Calculated properties

compound  symmetry  method  remark  formation energy [eV/atom]  experiment
CaNiCuSi2  I-4m2  SCAN  -  -0.51  -
ScV3N4  Cmmm  HSE  -  -1.26  -
Sr3As2  P-3m1  WC  doubtful: it relaxed to a cell whose proportions differ from the given one's by over 8%  -1.23  Sr3As2 (phase not stated): formation enthalpy = -147.3 kcal/mol, or -1.278 eV/atom (298 K)
ZrScV10  C2/m  r2SCAN+SOC  -  0.18  -